{"formula": "CuGaSiSe4", "sg": "I-4", "xc": "PBEsol", "electron effective mass [m_e]": 0.18}